First-principles data

hybrid DFT (HSE06) run on a Si dangling bond (backed by two C and one O) near the interface of SiO2 on 3C-SiC(001), 0.8 Å into the 3C-SiC from interface 2 (remark: one site in one model; one charge is only metastable; this method failed its lab check) finished: vertical level above valence band of 3C-SiC (charge -1 to 0) = 1.72 eV, E(q = 0, geometry of q = -1) − E(q = 0, relaxed geometry) = 1.22 eV, offset ΔQ of the potential energy minima in the configuration coordinate diagram, 0/-1 = 4.1 amu^½ Å